Compound; System; Functional; Remark; Trap energy ET − EV for the +5/+4 transition, with respect to the a-InGa3Zn2O8 valence band [eV]
C_O with added H near the a-HfO2/a-InGa3Zn2O8 interface; a-InGa3Zn2O8 side of interface 2, d = 6.8 Å; TASK; "one site in one model; one charge is only metastable; the glass itself may hold the carrier; includes a wider rearrangement of the stack; an unsure charge correction; its depth differs with its charge; the same calculation in HSE06 missed its lab check"; 3.09